compound  functional  remark  log10 of the backward rate constant in s⁻¹ (300 °C, per site at unit coverages)
BBB* → B2* + B* on Al/Ni-terminated NiAl(110)  harmonic transition-state theory on RPBE//rev-vdW-DF2  the surface itself rearranges; the saddle has no imaginary mode on a rigid slab  4.2
the reaction MoO2Br* → MoO2* + Br* on Si-terminated tetragonal MoSi2(112)  harmonic transition-state theory on r2SCAN+rVV10//rev-vdW-DF2  the same calculation in rev-vdW-DF2 missed its lab check on barriers  7.4